Calculated properties

* lone Mo adatom on the Pd-alloyed Cu(100) surface, with Pd in 25% of top-layer sites: transition-state theory on RPBE with r2SCAN+rVV10's prefactor (remark: not checked against measurements; the added element's arrangement is assumed; the prefactor is assumed, and may be tenfold off) rate per path of exchange with a surface atom (25 °C) 380 s⁻¹, rate per path of exchange with a surface atom (100 °C) 37000 s⁻¹, rate per path of exchange with a surface atom (250 °C) 6.7e+06 s⁻¹, rate per path of exchange with a surface atom (400 °C) 1.2e+08 s⁻¹